crystal & system & functional & remark & equilibrium trap charge state with E$_{F}$ at E$_{v}$ of a-Si$_{3}$N$_{4}$ [e] & stable charge q with the Fermi energy at the amorphous Si$_{3}$N$_{4}$ conduction-band edge [e] \\
\hline
C_i near the SiO$_{2}$/Si$_{3}$N$_{4}$ interface & 1.3 Å into the amorphous SiO2 from interface 2, bonded to 1 N + 1 O + 1 Si at charge +2, bonded to 1 O + 2 Si at charge -2 & HSE06 & one site in one model; shallow levels aren't counted; the defect moves or rebonds away from this site & 0.00 & -2 \\